First-principles data

the aqueous reaction HF + GeH2(OH)(SiH3) → H2 + GeHF(OH)(SiH3) (undissociated molecules at 1 mol/L in pure water, no explicit solvent) was studied in ωB97M-V/C-PCM//B3LYP-D4 (remark: checked against only a few measurements), where its Gibbs energy of reaction at 25 °C equals -53.5 kJ/mol. Within ωB97M-V/C-PCM//B3LYP-D4, the aqueous reaction with reactants H2O and SiF(OH)2(OSiF3) and products SiF3(OH) and SiF(OH)3 (undissociated molecules at 1 mol/L in pure water, no explicit solvent) (remark: checked against only a few measurements) is found to have a Gibbs energy of reaction at 25 °C of -3.3 kJ/mol. the formation of Zn(OH)(ONH2)(H2O)2 and Zn(OH)2(H2O)2 from NH2OH and Zn(OH)(OZn(OH)(H2O)2)(H2O)2 in aqueous solution (undissociated molecules at 1 mol/L in pure water, no explicit solvent) was studied in LC-ωPBE-D3(BJ)/SMD//B3LYP-D4 (remark: checked against only a few measurements), where its Gibbs energy of reaction at 25 °C equals 48.9 kJ/mol. Within r²SCAN-D4/SMD//B3LYP-D4, the aqueous reaction HF + H8Si4 (SMILES [SiH2]1[SiH2][SiH2][SiH2]1) → SiH2F(SiH2SiH2SiH3) (undissociated molecules at 1 mol/L in pure water, no explicit solvent) (remark: checked against only a few measurements; the continuum hydrates HF too weakly) is found to have a Gibbs energy of reaction at 25 °C of -124.6 kJ/mol. the aqueous reaction HF + H12N4O2Si4 (SMILES O[Si]1(O)N[SiH2]N[SiH2]N[SiH2]N1) → SiF(OH)2(NHSiH2NHSiH2NHSiH2NH2) (undissociated molecules at 1 mol/L in pure water, no explicit solvent) was studied in LC-ωPBE-D3(BJ)/SMD//B3LYP-D4 (remark: checked against only a few measurements; the continuum hydrates HF too weakly), where its Gibbs energy of reaction at 25 °C equals -52.2 kJ/mol. the aqueous reaction H3PO4 + Y(OH)2(OYCl2(H2O))(H2O) → YCl2(OP(O)(OH)2)(H2O) + Y(OH)3(H2O) (undissociated molecules at 1 mol/L in pure water, no explicit solvent) was studied in ωB97M-V/SMD//B3LYP-D4 (remark: checked against only a few measurements), where its Gibbs energy of reaction at 25 °C equals -7.8 kJ/mol and its electronic energy of reaction equals -6.7 kJ/mol. Within r²SCAN-D4/SMD//B3LYP-D4, the aqueous reaction with reactants H2O2 and SiH(GeH3)(SiH3)2 and products H2O and SiH(GeH3)(SiH3)(OSiH3) (undissociated molecules at 1 mol/L in pure water, no explicit solvent) (remark: checked against only a few measurements) is found to have a Gibbs energy of reaction at 25 °C of -466.4 kJ/mol. Within LC-ωPBE-D3(BJ)/SMD//B3LYP-D4, the aqueous reaction H2O2 + Ga(OH)2(NHGa(OH)2(H2O))(H2O) → Ga(OH)2(OOH)(H2O) + Ga(OH)2(NH2)(H2O) (undissociated molecules at 1 mol/L in pure water, no explicit solvent) (remark: checked against only a few measurements) is found to have a Gibbs energy of reaction at 25 °C of 2.0 kJ/mol.